DFT results

ZnEt2 adsorbed on bare Ru(0001), coverage 0.63 per nm², reacted: split into ZnC2H5 (on Ru) and C2H5 (on Ru), 1 Zn-C bond opened by r2SCAN+rVV10 => net Bader charge on the adsorbate's original atoms -0.12 e, work function change on adsorption -0.37 eV
H2 on Ta-ended bare θ-TaN(0001), coverage 1.12 per nm², reacted: split into 2 × H (on Ta), 1 H-H bond opened by r2SCAN+rVV10 (remark: the surface is metastable, as it has a lower form) => net Bader charge on the adsorbate's original atoms -1.33 e, work function change on adsorption -0.05 eV
HCl adsorbed on hydroxylated wurtzite ZnO(0001), with 5.6 bridging OH per nm², coverage 0.92 per nm², reacted: split into Cl (on Zn) and H (on O), 1 Cl-H bond opened by r2SCAN+rVV10 (remark: the slab has an unscreened polarization field) => net Bader charge on the adsorbate's original atoms -0.10 e, vacuum level shift on adsorption 0.74 eV
HF/hexagonal La2O3(0001) (clean), coverage 0.83 per nm², reacted: split into F (on La) and H (on O), 1 F-H bond opened by r2SCAN+rVV10 => net Bader charge on the adsorbate's original atoms -0.26 e, vacuum level shift on adsorption -0.05 eV
HF on clean GaN(10-10), coverage 1.01 per nm², reacted: split into F (on Ga) and H (on N), 1 F-H bond opened by r2SCAN+rVV10 => net Bader charge on the adsorbate's original atoms -0.38 e, vacuum level shift on adsorption 0.45 eV
SiH4 adsorbed on bare Ni(111), coverage 1.20 per nm², reacted: split into SiH3 (on Ni) and H (on Ni), 1 Si-H bond opened by r2SCAN+rVV10 => net Bader charge on the adsorbate's original atoms -0.03 e, work function change on adsorption -0.36 eV, magnitude of the adsorbate's Hirshfeld spin moment 0.02 μB